Simulation summary

1. Au7Ag3 (No. 2), neutral vacant gold site (Va_Au) (site 2 of 4), Ag-rich limit, 30-atom supercell: r2SCAN defect formation energy 0.66 eV
2. SrNi2Al9 (No. 191), neutral vacant aluminum site (Va_Al) (2-fold site), supercell size: 24 atoms, reference: pure elements: AM05 (remark: doubtful: it includes the strain energy of another functional's geometry) defect formation energy 1.13 eV
3. PdCuAl2 (No. 123), neutral vacant copper site (Va_Cu), supercell size: 32 atoms, reference: pure elements: PBEsol defect formation energy 0.51 eV
4. Fe5GaAl2 (No. 139), neutral vacant aluminum site (Va_Al), supercell size: 32 atoms, reference: pure elements: BEEF-vdW (remark: doubtful: it includes the strain energy of another functional's geometry) defect formation energy 2.29 eV
5. Ru2IrCuAl4 (No. 123), neutral iridium on the ruthenium site (Ir_Ru) (site 1 of 2), supercell size: 32 atoms, reference: pure elements: r2SCAN+rVV10 defect formation energy -0.78 eV
6. Nb5GaSb2 (No. 15), neutral niobium on the antimony site (Nb_Sb), supercell size: 32 atoms, reference: pure elements: BEEF-vdW (remark: doubtful: it includes the strain energy of another functional's geometry) defect formation energy 1.33 eV
7. MgTiPtPd (F-43m), neutral Pt-on-Pd antisite, 32-atom cell, from the pure elements: HSE06 (remark: doubtful: it includes the strain energy of another functional's geometry) defect formation energy -0.47 eV
8. Sb6S2Se2Te5 (No. 2), neutral selenium on the antimony site (Se_Sb) (next to 1 S), supercell size: 30 atoms, reference: pure elements: PBEsol+D3(BJ) (remark: doubtful: it includes the strain energy of another functional's geometry) defect formation energy 1.10 eV
9. Hf6CN2 (No. 162), neutral carbon self-interstitial (C_i), supercell size: 27 atoms, reference: pure elements: PBEsol defect formation energy -2.05 eV
10. α-BaZrP2O8 (C2/m), neutral O interstitial, 36-atom cell, from the pure elements: HSE06 defect formation energy 1.85 eV
11. Zr8C3N5 (No. 8), neutral vacant nitrogen site (Va_N) (site 4 of 5), supercell size: 48 atoms, reference: pure elements: PBEsol defect formation energy 3.04 eV
12. Rb2As3 (No. 69), neutral arsenic self-interstitial (As_i), As-rich limit, 30-atom supercell: HSE06 (remark: doubtful: it includes the strain energy of another functional's geometry) defect formation energy 1.36 eV
13. TaNb15 (No. 65), neutral tantalum on the niobium site (Ta_Nb) (site 2 of 7), Nb-rich limit, 32-atom supercell: PBEsol (remark: doubtful: the reference from which the result counts may be unsound) defect formation energy 0.10 eV
14. MgCd3Zn2Se6 (P3m1), neutral Zn-on-Cd antisite (site 1 of 3), 48-atom cell, from the pure elements: HSE06 defect formation energy -0.20 eV
15. CaMgIn (I4/mmm), neutral In vacancy, 30-atom cell, from the pure elements: LDA (remark: doubtful: it includes the strain energy of another functional's geometry) defect formation energy 1.19 eV
16. ZrPt2S2Te4 (No. 156), neutral vacant sulfur site (Va_S) (site 2 of 2), supercell size: 36 atoms, reference: pure elements: MS0 (remark: doubtful: it includes the strain energy of another functional's geometry) defect formation energy 1.35 eV
17. GeSiC (Cm), neutral Si vacancy (next to 2 C), 36-atom cell, from the pure elements: r2SCAN+SOC (remark: doubtful: it includes the strain energy of another functional's geometry) defect formation energy 2.53 eV
18. Al7P3As4 (No. 160), neutral aluminum on the arsenic site (Al_As) (site 2 of 4), supercell size: 56 atoms, reference: pure elements: PET-OMat-S (machine-learned potential) defect formation energy 3.32 eV
19. AgBiW2O8 (No. 82), neutral hydrogen interstitial (H_i), supercell size: 24 atoms, reference: pure elements: HSE06 (remark: doubtful: it includes the strain energy of another functional's geometry) defect formation energy 1.05 eV
20. Zr5Sn3Si (P63/mcm), neutral Sn vacancy, 36-atom cell, from the pure elements: HSE06 (remark: doubtful: it includes the strain energy of another functional's geometry) defect formation energy 4.12 eV
21. Cd3S2Te (No. 8), neutral vacant tellurium site (Va_Te) (site 2 of 2), supercell size: 36 atoms, reference: pure elements: vdW-DF-cx (remark: doubtful: it includes the strain energy of another functional's geometry) defect formation energy 2.16 eV
22. CrPdAu2 (P4/mmm), neutral Pd-on-Au antisite, 32-atom cell, from the pure elements: vdW-DF2 (remark: doubtful: it includes the strain energy of another functional's geometry) defect formation energy -0.58 eV
23. La2Rh4CuSn3 (No. 115), neutral vacant lanthanum site (Va_La), supercell size: 30 atoms, reference: pure elements: PBEsol defect formation energy 4.08 eV
24. Y3Sc2 (R-3m), neutral Sc vacancy, 35-atom cell, Y-rich: LDA (remark: doubtful: it includes the strain energy of another functional's geometry) defect formation energy 2.01 eV